DFT-HSE06 gives Mg4Cd5HgTe10 in C222, orthorhombic an average nearest-neighbor distance around Hg (CN = 4) of 2.845 Å.
DFT-PBEsol gives a neutral bismuth-site vacancy (site 3 of 4) in CdGa4Bi4S in Cm, monoclinic (30-atom supercell, elemental reference states) an E_form of 1.64 eV.